| compound | space group | system | theory | remark | result |
|---|---|---|---|---|---|
| α-cristobalite SiO₂(101) surface with 4.9 single silanol groups per nm² | - | band of the Si-O stretch of OH bonded to Si (mixed with the motion of the slab's own bonds; bend of OH bonded to Si; the higher in wavenumber of 2 such; 6 modes per cell) at the reacting site after the step O-H* + MoOCl4 → O-MoOCl3* + HCl, cell covering 1.6 square nanometres | rev-vdW-DF2 | not checked against measurements; the product may have lower forms | IR intensity per cell with the field normal to the surface 600 km/mol |
| zinc blende Si₀.₅Ge₀.₅ | F4̄3m | cobalt atom occupying a silicon lattice site (Co_Si), an ordered alloy, charge 0, spin 1/2, about C3v symmetry, nucleus: Si with 4 Ge at 2.40 to 2.41 Å, 3.89 Å from the atom with the most spin, mean of 6 alike | HSE06 | may be spin-contaminated; the isotropic part lacks core polarization | ²⁹Si principal hyperfine coupling constant (smallest in magnitude) 3.41 MHz; middle principal silicon-29 HFC value by magnitude -5.83 MHz; silicon-29 hyperfine interaction along the principal axis of strongest coupling -7.10 MHz |
| reactant complex of the gas-phase abstraction Ru(CH2CHCHCH2)(PhEt) + Br → Ru(cyclo[C(CHCH3)CHCHCHCHCH])(CH2CHCHCH2) + HBr | - | doublet; PhEt: ethylbenzene | PW6B95-D3(BJ)//ωB97X-D3(BJ) | not checked against measurements | enthalpy minus the summed enthalpies of the isolated reactants, all at 298 K -121.2 kJ/mol |
| clean (101)-oriented anatase-type TiO₂ surface | - | surface Ti atom (bonded to 5 O, and to O of the adsorbate; 0.9 Å below the adsorbate-free surface's top heavy atom; one of 2 alike) beside intact adsorbed W(CO)6, areal coverage of 0.86 per square nanometer | HSE06 ΔSCF on r2SCAN+rVV10 geometries | its lab check passed, but had no case like this; less sure, as electrons probably drifted into a level that the hole pulls down; less sure for a transition metal in a compound | EB(Ti 2p3/2) − EB(substrate Ti 2p3/2) -0.17 eV |
| amorphous In-Zn-O with In:Zn = 1:1 | - | O atom (bonded to 1 In and 2 Zn; 2.95 Å from the defect) at interstitial H (charge -1; as H on metal; nearest metals In at 1.8 Å, Zn at 2.6 Å, In at 3.1 Å, Zn at 3.1 Å and Zn at 3.1 Å) | LAK on r2SCAN geometries | such values missed their lab check; a learned potential made the glass; usually not the lowest form at this charge | ¹⁷O C_Q 3.71 MHz |
| (0001) face of hexagonal-phase La₂O₃ after hydroxylation, with OH at an areal density of 10.0 nm⁻² | - | C atom (in C2H3O2; bonded to 2 O and C) of reacted acetic acid (split into C2H3O2 (on La) and H (on O)), areal coverage of 0.83 per square nanometer | r2SCAN ΔSCF on r2SCAN+rVV10 geometries | not checked against measurements; one of several forms of this termination; the surface is metastable, as it has a lower form; other products may be lower; a little less sure, as it converged slowly | C 1s binding energy minus that of C bonded to 2 O and C in gaseous AcOH -2.87 eV; core-hole screening contribution to the C 1s binding energy shift with respect to C bound to 2 O and another C in gaseous AcOH -1.76 eV |
| amorphous In-Ga-Zn oxide (In:Ga:Zn = 1:3:6) | - | O atom (bonded to 4 Zn; 2.74 Å from the defect) at interstitial H (charge -1; as H on metal; nearest metals Zn at 1.6 Å, Zn at 1.8 Å, Ga at 2.5 Å, Zn at 3.1 Å and Zn at 3.3 Å) | HSE06 on r2SCAN geometries | such values missed their lab check; a learned potential made the glass; usually not the lowest form at this charge; the sign means little, as η is near 1 | ¹⁷O C_Q -1.28 MHz |
| gas-phase PtCl₂(CO)₂···In(CH₃)₃ adduct formed prior to ligand exchange to Pt(CH₃)Cl(CO)₂ and In(CH₃)₂Cl | - | spin singlet | ωB97X-D3(BJ) | - | r(Pt–Cl) of the scissile bond 2.30 Å; Mayer bond index of the Pt-Cl bond that the reaction cleaves 0.69; r(In–C) of the scissile bond 2.17 Å; Mayer bond index of the In-C bond that the reaction cleaves 0.99; Pt-C internuclear distance for the bond formed in going from reactants to products 3.30 Å; Mayer bond order of the Pt–C bond formed in the reaction 0.07 |
| pristine (0001) facet of Ti | - | ordered monolayer of the amine C18H39N (R-NH2 → RNH2*, R = octadecyl), surface density 3.85 molecules per nm², 2 in each cell | rev-vdW-DF2 | this kind of calculation missed its lab check; r2SCAN+rVV10's magnetism here may be an artefact; without spin, though the layer may be magnetic | film thickness from the topmost atom of the uncoated substrate to the topmost atom of the monolayer, ignoring hydrogen 17.6 Å |
| amorphous Ga-Zn-O with Ga:Zn = 5:1 | - | O atom (bonded to 2 Ga and 1 Zn; 3.07 Å from the defect) at interstitial H (charge -1; as a hydroxyl; nearest metals Ga at 2.4 Å, Ga at 2.5 Å, Ga at 2.5 Å, Ga at 2.7 Å and Ga at 2.9 Å) | r2SCAN | such values missed their lab check; a learned potential made the glass; metals trap two of the electrons; includes a lasting rearrangement of the glass | ¹⁷O C_Q 5.17 MHz; electric field gradient asymmetry parameter 0.36 |
| β-Si3N4 | P63/m | interstitial Rh, charge -2, spin 1/2, about C3h symmetry, nucleus: N with 3 Si at 1.71 to 1.77 Å, 2.96 Å from the atom with the most spin, mean of 6 alike | DD-PBE0 on HSE06 geometries | this charge is never the stable one | isotropic ¹⁴N hfcc 11.9 MHz; ¹⁴N anisotropic hyperfine constant b (A∥ = a + 2b) 1.52 MHz; e²Qq/h (¹⁴N) -2.23 MHz; atomic spin population (Voronoi partitioning) 0.039 electrons |
| isolated Pd adatom at a close-packed step edge of Ta(110) | - | - | PBEsol | - | energy change for attachment to the step from the lower terrace, relative to the terrace site -0.443 eV |